Yttrium at the tungsten position in delta-WN [P-6m2] (1 in 18) was studied in r2SCAN meta-GGA (remark: doubtful: the cells may differ in a second way, such as a distortion that only some of them made, so their differences needn't come from the stated change), where its substitution energy equals -3.32 eV.

Antimony at the tin position in Zn₂SnSe₄ [I-42m] (1 in 5) was studied in r2SCAN+D3(BJ)-ATM (remark: doubtful: it includes the strain energy of another functional's geometry), where its substitution energy equals 1.50 eV.